* Zn2NaRb7O6 (space group P-1): an independent-particle absorption spectrum (r2SCAN+rVV10, shifted to HSE06's gap) birefringence Δn at 589 nm 0.069, real refractive index (589 nm) 1.80, calculated blueshift of the optical absorption onset from the electronic band gap 0.06 eV
* SrSbF5 (space group Pbcm): an independent-particle absorption spectrum (r2SCAN+rVV10, shifted to HSE06's gap) birefringence Δn at 589 nm 0.049, real refractive index (589 nm) 1.64, calculated blueshift of the optical absorption onset from the electronic band gap 0.32 eV
* PdBaS2 (space group Cmcm): an independent-particle absorption spectrum (r2SCAN+rVV10, shifted to HSE06's gap) birefringence Δn at 589 nm 0.997, real refractive index (589 nm) 3.00, calculated blueshift of the optical absorption onset from the electronic band gap 0.68 eV
* Si2P4O3F2 (space group P-1): an independent-particle absorption spectrum (r2SCAN+rVV10, shifted to HSE06's gap) birefringence Δn at 589 nm 0.529, real refractive index (589 nm) 2.47, calculated blueshift of the optical absorption onset from the electronic band gap 0.04 eV
* cubic CdF2: an independent-particle absorption spectrum (r2SCAN+rVV10, shifted to HSE06's gap) birefringence Δn at 589 nm 0.000, real refractive index (589 nm) 1.60, calculated blueshift of the optical absorption onset from the electronic band gap 0.78 eV; vs measured: refractive index = 1.56 (C1 (fluorite), at 589 nm)
* K3Nb3O12B2 (space group P31m): an independent-particle absorption spectrum (r2SCAN, shifted to HSE06's gap) birefringence Δn at 589 nm 0.001, real refractive index (589 nm) 2.03, calculated blueshift of the optical absorption onset from the electronic band gap 0.64 eV
* Zn2MoO7Te (space group P2_1): an independent-particle absorption spectrum (r2SCAN, shifted to HSE06's gap) birefringence Δn at 589 nm 0.030, real refractive index (589 nm) 2.05, calculated blueshift of the optical absorption onset from the electronic band gap 0.00 eV
* CuN3 (space group I4_1/amd): an independent-particle absorption spectrum (r2SCAN, shifted to HSE06's gap) birefringence Δn at 589 nm 1.240, real refractive index (589 nm) 2.56, calculated blueshift of the optical absorption onset from the electronic band gap 0.06 eV